First-principles data

Au3La [P4/mmm] / r²SCAN / Debye temperature (elastic) 114.5 K
ordered AlP0.5As0.5 [Pmn2_1] / GFN1-xTB (tight binding) / Debye temperature (elastic) 391.4 K
Ni [Fm-3m], started as fcc / PBE / Debye temperature (elastic) 487.1 K [measured: Debye temperature 450 K (calorimetric, low-temperature limit)]
In5Al2SbAs6 [Imm2] / PET-OMAD-S+D3(BJ) (machine-learned potential) / Debye temperature (elastic) 242.7 K